| compound | space group | functional | result | experimental value |
|---|---|---|---|---|
| BiCHf₃ | Cmcm | r2SCAN+rVV10 | crystal density 13.53 g/cc; energy above the convex hull of competing phases -4 meV atom⁻¹; cohesive energy Ec 6.68 eV per atom; DOS(EF) 0.42 per eV per atom | - |
| BiNi₂Y₅ | I4/mcm | r²SCAN | crystal density 6.39 g/cc; energy above the convex hull of competing phases 24 meV atom⁻¹; cohesive energy Ec 4.50 eV per atom; DOS(EF) 0.85 per eV per atom | - |
| CuFe₃Pt₄ | P4/mmm | r²SCAN | crystal density 15.18 g/cc; energy above the convex hull of competing phases 14 meV atom⁻¹; cohesive energy Ec 5.40 eV per atom; DOS(EF) 0.51 per eV per atom | - |
| Mn₃P₆Pd₂₀ | Fm-3m | r²SCAN | crystal density 9.53 g/cc; energy above the convex hull of competing phases 2 meV atom⁻¹; cohesive energy Ec 4.38 eV per atom; DOS(EF) 0.29 per eV per atom | - |
| C₄Nb₄Ta | I4/m | r²SCAN | crystal density 9.02 g/cc; energy above the convex hull of competing phases 42 meV atom⁻¹; cohesive energy Ec 7.79 eV per atom; DOS(EF) 0.34 per eV per atom | - |
| AgF₁₂Hg₆ | R-3 | r²SCAN | crystal density 8.48 g/cc; energy above the convex hull of competing phases 49 meV atom⁻¹; cohesive energy Ec 2.34 eV per atom; DOS(EF) 0.07 per eV per atom | - |
| zinc-blende HgTe | - | r²SCAN | crystal density 7.68 g/cc; energy above the convex hull of competing phases -194 meV atom⁻¹; cohesive energy Ec 1.57 eV per atom; DOS(EF) 0.01 per eV per atom | density = 8.12 g/cm³ (zincblende, 300 K), cohesive energy = 71.7 kcal/mol |
| As₂Pb₃ | R-3m | r2SCAN+rVV10 | crystal density 8.94 g/cc; energy above the convex hull of competing phases -20 meV atom⁻¹; cohesive energy Ec 3.19 eV per atom; DOS(EF) 0.17 per eV per atom | - |
| O₂Ta₃ | Aem2 | r2SCAN+rVV10 | crystal density 13.54 g/cc; energy above the convex hull of competing phases 94 meV atom⁻¹; cohesive energy Ec 7.84 eV per atom; DOS(EF) 0.05 per eV per atom | - |
| Ba2VO4 | I4/mmm | r²SCAN | crystal density 6.11 g/cc; energy above the convex hull of competing phases 29 meV atom⁻¹; cohesive energy Ec 5.82 eV per atom | - |
| C₂CoTh | Amm2 | r²SCAN | crystal density 9.96 g/cc; energy above the convex hull of competing phases -35 meV atom⁻¹; cohesive energy Ec 6.80 eV per atom; DOS(EF) 0.48 per eV per atom | - |
| BiSbTe₃ | Pnma | r²SCAN | crystal density 6.52 g/cc; energy above the convex hull of competing phases 37 meV atom⁻¹; cohesive energy Ec 2.49 eV per atom | - |
| STeTl | P2₁ | r2SCAN+rVV10 | crystal density 6.37 g/cc; energy above the convex hull of competing phases 100 meV atom⁻¹; cohesive energy Ec 2.77 eV per atom | - |
| Nb₂O₁₃S₄ | Pc | r²SCAN | crystal density 3.22 g/cc; energy above the convex hull of competing phases 78 meV atom⁻¹; cohesive energy Ec 4.95 eV per atom | - |
| HfMg₂Sc₂ | I4/mmm | r²SCAN | crystal density 4.55 g/cc; energy above the convex hull of competing phases -2 meV atom⁻¹; cohesive energy Ec 3.60 eV per atom; DOS(EF) 0.73 per eV per atom | - |
| ordered Hf₀.₃₇₅Zr₀.₆₂₅N | R-3m | r²SCAN | crystal density 9.63 g/cc; energy above the convex hull of competing phases 41 meV atom⁻¹; cohesive energy Ec 7.29 eV per atom; DOS(EF) 0.30 per eV per atom | - |
| O₄SnTi | Cmm2 | r2SCAN+rVV10 | crystal density 5.69 g/cc; energy above the convex hull of competing phases 22 meV atom⁻¹; cohesive energy Ec 5.94 eV per atom | - |
| Y2Ru5Ga9 | I4/mmm | r²SCAN | crystal density 8.64 g/cc; energy above the convex hull of competing phases -31 meV atom⁻¹; cohesive energy Ec 4.64 eV per atom; DOS(EF) 0.19 per eV per atom | - |
| NbO(AsO4) | P4/n | r²SCAN | crystal density 4.67 g/cc; energy above the convex hull of competing phases -49 meV atom⁻¹; cohesive energy Ec 5.47 eV per atom | - |
| CaPdZn | Pnma | r²SCAN | crystal density 5.89 g/cc; energy above the convex hull of competing phases -17 meV atom⁻¹; cohesive energy Ec 3.20 eV per atom; DOS(EF) 0.35 per eV per atom | - |
| Ga₃Ti₂Zr₃ | P6₃/mcm | r²SCAN | crystal density 6.43 g/cc; energy above the convex hull of competing phases -8 meV atom⁻¹; cohesive energy Ec 4.96 eV per atom; DOS(EF) 0.62 per eV per atom | - |
| wurtzite GaSb | - | r²SCAN | crystal density 5.52 g/cc; energy above the convex hull of competing phases 12 meV atom⁻¹; cohesive energy Ec 2.92 eV per atom | GaSb (F-43m): cohesive energy = 2.96 eV per atom (heats of formation); GaSb (zincblende, F-43m): density = 5.62 g/cm³ |
| O₄PbZr | P2/c | r2SCAN+rVV10 | crystal density 7.72 g/cc; energy above the convex hull of competing phases 39 meV atom⁻¹; cohesive energy Ec 5.79 eV per atom | - |
| P-AlCTi₃ | - | r²SCAN | crystal density 4.19 g/cc; energy above the convex hull of competing phases -10 meV atom⁻¹; cohesive energy Ec 5.71 eV per atom; DOS(EF) 0.53 per eV per atom | - |